Computed values

formula & space group & method & result \\
\hline
Sr5Bi2O2 & P4/mmm & r²SCAN+rVV10 & average frequency weighted by the Sr partial VDOS 116 cm-1; average frequency weighted by the Bi partial VDOS 70 cm-1; average frequency weighted by the O partial VDOS 291 cm-1 \\
FeMn₂BaSi₂O₉ & C2, monoclinic & r²SCAN+U & average frequency weighted by the Ba partial VDOS 106 cm-1; average frequency weighted by the Mn partial VDOS 208 cm-1; average frequency weighted by the Fe partial VDOS 272 cm-1; average frequency weighted by the Si partial VDOS 594 cm-1; average frequency weighted by the O partial VDOS 464 cm-1 \\
Mn₂ZnF₆ & P4₂/mnm, tetragonal & r²SCAN+U & average frequency weighted by the Zn partial VDOS 187 cm-1; average frequency weighted by the Mn partial VDOS 201 cm-1; average frequency weighted by the F partial VDOS 269 cm-1 \\
CuLaSe₂ & P2/m, monoclinic & r²SCAN+rVV10 & average frequency weighted by the La partial VDOS 114 cm-1; average frequency weighted by the Cu partial VDOS 107 cm-1; average frequency weighted by the Se partial VDOS 139 cm-1 \\
AlNaI₄ & Pnma, orthorhombic & r²SCAN+rVV10 & average frequency weighted by the Na partial VDOS 108 cm-1; average frequency weighted by the Al partial VDOS 306 cm-1; average frequency weighted by the I partial VDOS 69 cm-1 \\
Mn₃B₇O₁₃F boracite & - & r²SCAN+U & average frequency weighted by the Mn partial VDOS 190 cm-1; average frequency weighted by the B partial VDOS 871 cm-1; average frequency weighted by the O partial VDOS 601 cm-1; average frequency weighted by the F partial VDOS 241 cm-1 \\
InPtSr & Pnma, orthorhombic & r2SCAN & average frequency weighted by the Sr partial VDOS 113 cm-1; average frequency weighted by the Pt partial VDOS 76 cm-1; average frequency weighted by the In partial VDOS 109 cm-1 \\
Gd3YO6 & R-3 & r2SCAN & average frequency weighted by the Gd partial VDOS 143 cm-1; average frequency weighted by the Y partial VDOS 203 cm-1; average frequency weighted by the O partial VDOS 386 cm-1 \\
skutterudite Ru₄CeAs₁₂ & - & r2SCAN & DOS-weighted average phonon frequency ωav 188 cm-1; Debye temperature ΘD based on the mean phonon frequency ⟨ω⟩ 362 K; largest phonon band gap 0 cm-1; zero-point energy (ZPE) 35.1 meV atom⁻¹; heat capacity per unit mass at constant volume and 298 K 0.273 J/g·K \\
Ni₂MgTeO₆ & P2₁/c, monoclinic & r²SCAN+U & average frequency weighted by the Mg partial VDOS 280 cm-1; average frequency weighted by the Ni partial VDOS 207 cm-1; average frequency weighted by the Te partial VDOS 263 cm-1; average frequency weighted by the O partial VDOS 470 cm-1 \\
C₈H₁₀N₂ & P2₁/c, monoclinic & r²SCAN+rVV10 & average frequency weighted by the C partial VDOS 827 cm-1; average frequency weighted by the H partial VDOS 1702 cm-1; average frequency weighted by the N partial VDOS 513 cm-1 \\
NH₂₀AlB₄ & Fddd, orthorhombic & r²SCAN+rVV10 & average frequency weighted by the N partial VDOS 601 cm-1; average frequency weighted by the H partial VDOS 1417 cm-1; average frequency weighted by the Al partial VDOS 311 cm-1; average frequency weighted by the B partial VDOS 580 cm-1 \\
AuCdCsS₂ & Cmme, orthorhombic & r²SCAN+rVV10 & average frequency weighted by the Cs partial VDOS 53 cm-1; average frequency weighted by the Cd partial VDOS 95 cm-1; average frequency weighted by the Au partial VDOS 71 cm-1; average frequency weighted by the S partial VDOS 236 cm-1 \\
ZnLi₂GeS₄ & Pc, monoclinic & r2SCAN & average frequency weighted by the Li partial VDOS 332 cm-1; average frequency weighted by the Zn partial VDOS 145 cm-1; average frequency weighted by the Ge partial VDOS 213 cm-1; average frequency weighted by the S partial VDOS 249 cm-1 \\
Zn₂Ba₂P₃ & C2/m, monoclinic & r²SCAN+rVV10 & DOS-weighted average phonon frequency ωav 164 cm-1; Debye temperature ΘD based on the mean phonon frequency ⟨ω⟩ 314 K; largest phonon band gap 88 cm-1; zero-point energy (ZPE) 30.5 meV atom⁻¹; heat capacity per unit mass at constant volume and 298 K 0.329 J/g·K \\
CrGaPt₂O₈ & Cmmm, orthorhombic & r2SCAN & DOS-weighted average phonon frequency ωav 413 cm-1; Debye temperature ΘD based on the mean phonon frequency ⟨ω⟩ 792 K; largest phonon band gap 0 cm-1; zero-point energy (ZPE) 76.8 meV atom⁻¹; heat capacity per unit mass at constant volume and 298 K 0.333 J/g·K \\